Compound  Symmetry  System  Functional  Remark  Result
defect chalcopyrite MnGa2Se4  -  90° spin-spiral state  DFT-HSE06  -  net moment 0.00 μB per atom
PbCdSnTe3  No. 156  -  DFT-r2SCAN  -  density of states within about 0.2 eV of the Fermi level 0.022 states/eV per atom
scheelite-type NaO4I  No. 88  -0.5% (001) biaxial strain  DFT-PBEsol  -  strain normal to the (001) plane 0.384 %
NiCo4  I4/mmm  -  PBEsol+SOC  -  density of states within about 0.2 eV of the Fermi level 1.149 states/eV per atom; largest spin moment on one atom 1.664 μB; largest orbital moment on one atom, in size 0.078 μB
C9H10As2  No. 4  -  GLLB-SC  -  hole mass (harmonic mean over directions) 5.545 m_e
PbMgSe2  Amm2  -  GW (G0W0 from r2SCAN)  -  computed band gap 1.38 eV
Na2MnF4  Fmmm  -  mBJ  -  net moment 0.00 μB per atom
MgTe  F-43m  at 3 GPa  DFT-r2SCAN  -  hole mass (harmonic mean over directions) 0.455 m_e
Ni2CoSn  F-43m  -  SevenNet-0 (machine-learned potential)  without LO-TO splitting  top optical phonon 187 cm⁻¹
H4Pb2CuO4Cl2  No. 99  -  DFT-PBEsol  -  net moment 0.08 μB per atom
Sn2PtS6  -  2D form  MS0  -  ionization potential 6.64 eV
ZrPt2Se3Te3  P31m  on the lattice of TiPt2Se3Te3  rev-vdW-DF2  -  density of states within about 0.2 eV of the Fermi level 0.232 states/eV per atom